r2SCAN+U gives Na₂Co(CO₃)₂ in #148 a heat of formation of -1.75 eV/atom.